First-principles data

Calculations on GeHf$_{5}$N$_{8}$ in No. 6 with GGA-PBE (remark: doubtful) yield a conduction-band effective mass of 0.45 mₑ.
Calculations on ordered CdTe$_{0.5}$S$_{0.5}$ in No. 115 with PET-OMat-S (machine-learned potential) (remark: without LO-TO splitting) yield a highest Γ-point phonon frequency of 221 cm⁻¹.